DFT results

| Compound | Symmetry | System | experimental value | Functional | Remark | Result |
|---|---|---|---|---|---|---|
| Ag2Ga2GeO6 | C2/m | at 9 GPa | - | optPBE-vdW | - | volume 12.0 Å³ per atom |
| BaSr₂CoSi₂O₈ | P3̄m1, No. 164 | - | - | CAM-B3LYP | doubtful: the result may have an error that comes from the set-up or the analysis | bulk modulus B 114 GPa |
| ErCoCu | Imma, No. 74 | - | - | GGA-PBEsol | - | crystallographic density Dx 10.78 g cm⁻³; mean distance to the closest neighbouring atom 2.632 angstrom; cell length a 4.962 angstrom; unit cell dimension b 4.989 angstrom; length of lattice vector c 7.213 angstrom; mean bond length between the Cu site and its 6 nearest neighbours 2.506 angstrom |
| La₂Rh | R3̄m, No. 166 | -0.8% biaxial strain in the (0001) plane | - | r²SCAN | - | lattice strain perpendicular to the (0001) planes 1.658 % |
| h-boron nitride | - | +2.4% uniaxial strain along [1-100] | unstrained BN (hexagonal, P63/mmc): band gap = 5.9 eV (direct) | HSE06 | - | calculated electronic band gap 5.31 eV |
| Ca2HgO3 | R-3m | - | - | revTPSS | doubtful: it includes the strain energy of another functional's geometry | E_f -2.15 eV per atom |
| Y₄InAl₂N₇ | R3m, No. 160 | - | - | PET-MAD-S 1.6 (machine-learned potential) | - | stiffness matrix element C44 95.10 GPa; polycrystalline Poisson's ratio ν (Hill average) 0.301; vL (polycrystal) 6.981 km/s; polycrystalline shear wave velocity 3.722 km/s; Debye temperature ΘD from the average sound velocity 533.4 K |
| ScLaAgCu | F4̄3m, No. 216 | - | - | GGA-PBEsol | - | E_f -0.12 eV per atom |